Within r²SCAN, nitrogen incorporated in place of oxygen in an amorphous oxide of In, Ga and Zn in the atomic ratio 2:1:3 (relative to half a molecule each of N2 and O2, electron chemical potential at the CBM, O site with original nearest neighbours Zn at 1.98, 2.02 Å and In at 2.07, 2.23 Å) (remark: a learned potential made the glass; not checked against measurements, and a related check on crystals missed; one site in one model) is found to have a formation energy (charge +1) of 5.81 eV and a formation energy (charge -1) of 4.30 eV.

Within rev-vdW-DF2, adsorbed Ru(CH3C(O)CHC(CH2)O) on Ru(10-11) (remark: this method missed its lab check) is found to have a formation energy (against Ru(s), CH4(g), H2O(g) and H2(g)) of 4.19 eV.

cyclo[CH(SiH)CHCHCHCH] adsorbed on Co/Si-terminated CoSi(100) was studied in optB88-vdW//rev-vdW-DF2 (remark: the same calculation in rev-vdW-DF2 missed its lab check), where its formation energy (against SiH4(g), CH4(g) and H2(g)) equals 4.20 eV.

Within r²SCAN, the N2 interstitial in melt-quenched amorphous InGaZnO4 (quench rate: 270 K/ps) (at a void-edge site hosting molecular N2 at q = 0, one N coordinated to In at 2.62 Å, the other not metal-coordinated, EF = EC, N2 gas reference) (remark: a learned potential made the glass; not checked against measurements; without dispersion; one site in one model) is found to have a formation energy (charge 0) of 0.36 eV.

Al(CH3CH(CH2)CH3)(EtCp) adsorbed on Al/Co-terminated CoAl(110) was studied in optB88-vdW//rev-vdW-DF2 (remark: the same calculation in rev-vdW-DF2 missed its lab check; the program warned about an electronic state), where its formation energy (against Al(s), CH4(g) and H2(g)) equals 6.42 eV.

CH3NHC on Co(0001) was studied in r2SCAN+rVV10//rev-vdW-DF2 (remark: the same calculation in rev-vdW-DF2 missed its lab check), where its formation energy (against CH4(g), NH3(g) and H2(g)) equals 2.26 eV.

CCO on Mo(111) was studied in r2SCAN+rVV10//rev-vdW-DF2 (remark: the same calculation in rev-vdW-DF2 missed its lab check), where its formation energy (against CH4(g), H2O(g) and H2(g)) equals 1.53 eV.

Within optB88-vdW//rev-vdW-DF2, PH on Rh(111) (remark: the same calculation in rev-vdW-DF2 missed its lab check) is found to have a formation energy (against PH3(g) and H2(g)) of -2.08 eV.

F on O's site in amorphous In2O3 (mean over sites, Fermi level at the conduction band minimum, against ½F2 and ½O2) was studied in r²SCAN (remark: a learned potential made the glass; not checked against measurements; the sites that gave a value needn't be typical; some sites trap no further electrons; some of its traps are shallow in r2SCAN, and may ionise in a larger cell), where its formation energy (charge -1) equals 1.01 eV.

nitrogen incorporated in place of oxygen in an amorphous oxide of In, Ga and Zn in the atomic ratio 1:2:1 (O site with Ga, Zn and In neighbors at 1.84, 1.92 and 2.10 Å in the pristine host, Fermi level at the CBM, relative to ½N2 and ½O2) was studied in HSE06 (relaxed in HSE06) (remark: a learned potential made the glass; not checked against measurements, and a related check on crystals missed; one site in one model; includes a lasting rearrangement of the glass), where its formation energy (charge -1) equals 3.87 eV.

CH3NHC* on the Ni-terminated δ-Ni2Si(100) surface (axes b < a < c) was studied in optB88-vdW//rev-vdW-DF2 (remark: the same calculation in rev-vdW-DF2 missed its lab check), where its formation energy (against CH4(g), NH3(g) and H2(g)) equals 2.48 eV.

Within r2SCAN+rVV10//rev-vdW-DF2, CH3CHC surface species on an MoSi2(112) slab (tetragonal, Si-terminated) (remark: the same calculation in rev-vdW-DF2 missed its lab check; the surface itself rearranges) is found to have a formation energy (against CH4(g) and H2(g)) of 2.85 eV.